Within r²SCAN, a Ga atom (bonded to 4 O; 3.65 Å from the defect) at an O vacancy (charge 0; the missing O was bonded to 2 In and 2 Zn; nearest metals Zn at 1.4 Å, In at 1.8 Å, Zn at 2.3 Å, In at 3.1 Å and Zn at 3.2 Å) in a-InGaZnO (In:Ga:Zn = 1:3:2) (remark: such values missed their lab check; a learned potential made the glass) is found to have a ⁷¹Ga QCC (C_Q) of -11.4 MHz and a quadrupolar asymmetry parameter η<sub>Q</sub> of 0.64.
Within r²SCAN, a Ga atom (bonded to 4 O; 3.48 Å from the defect) at an O vacancy holding one H (charge -1; as H on metal; the missing O was bonded to 1 In and 2 Ga; nearest metals In at 1.9 Å, Ga at 2.0 Å, Ga at 2.8 Å, Ga at 3.5 Å and Ga at 3.6 Å) in amorphous ternary oxide containing indium and gallium in a mole ratio of 1 to 5 (remark: such values missed their lab check; a learned potential made the glass; it may ionize in a larger cell; metals trap two of the electrons, and in HSE06 such forms are almost never as stable as charge +1) is found to have a ⁷¹Ga QCC (C_Q) of -16.6 MHz and a quadrupolar asymmetry parameter η<sub>Q</sub> of 0.57.
A Ga atom (bonded to 5 O; 3.91 Å from the defect) at an O vacancy (charge +2; the missing O was bonded to 3 Ga; nearest metals Ga at 1.9 Å, Ga at 2.6 Å, Ga at 2.8 Å, Ga at 3.0 Å and Ga at 3.0 Å) in amorphous ternary oxide containing gallium and zinc in a mole ratio of 5 to 1 was studied in LAK on r2SCAN geometries (remark: such values missed their lab check; a learned potential made the glass; includes a lasting rearrangement of the glass), where its ⁷¹Ga QCC (C_Q) equals -10.1 MHz.
A Ga atom (bonded to 5 O; 2.98 Å from the defect) at interstitial H (charge +1; as a hydroxyl; nearest metals Ga at 2.4 Å, Ga at 2.5 Å, In at 2.5 Å, Ga at 2.6 Å and In at 2.8 Å) in amorphous ternary oxide containing indium and gallium in a mole ratio of 1 to 2 was studied in r²SCAN (remark: such values missed their lab check; a learned potential made the glass), where its ⁷¹Ga QCC (C_Q) equals 25.4 MHz and its quadrupolar asymmetry parameter η<sub>Q</sub> equals 0.71.